Calculated properties

Compound  Symmetry  System  Theory  DOS near EF (about ±0.4 eV) [states/eV per atom]
cubic GaTa4Se8  F-43m  neutral missing selenium atom (VSe) (3-fold site), supercell of 26 atoms  PBEsol  0.361
monoclinic Al4Ga8C3  C2  -  PBE+D3  0.256